PBEsol run on HgZn3S4 (space group Pm), at 6 GPa finished: lattice parameter a = 6.243 Å, lattice parameter b = 3.753 Å, lattice parameter c = 6.572 Å, mass per unit volume = 5.662 g/cm^3, average nearest-neighbor distance ⟨dNN⟩ = 2.290 Å, shortest bond length from Zn to its first coordination sphere = 2.245 Å
PBEsol run on Hf2W2N5 (space group C2/m) finished: DOS near EF (about ±0.2 eV) = 0.206 states/eV per atom
PBE run on HfRuN2 (space group P-6m2) finished: E_form = -0.19 eV per atom
PBEsol run on MnS2 (space group Fd-3m) (remark: doubtful: the average over energy may be far from the value at the Fermi level itself, and can even change the other way) finished: DOS near EF (about ±0.4 eV) = 0.407 states/eV per atom
PBE run on Cs2CuInBr6 (space group I4/mmm), ε_biax = +0.75% in the (110) plane finished: cell volume per atom = 35.3 Å³ per atom
WC run on marcasite FeS2 (space group Pnnm) finished: conduction-band effective mass = 1.46 m_0
LDA run on BC2N (space group Pmm2), ε_[010] = +1.5%, uniaxial finished: calculated bandgap = 1.72 eV; vs lab value: unstrained BC2N (phase not stated): band gap = 2.0 eV
SevenNet-l3i5 (machine-learned potential) run on LiY6Ag (space group P-6m2) (remark: without LO-TO splitting) finished: highest optical phonon frequency at Γ = 251 1/cm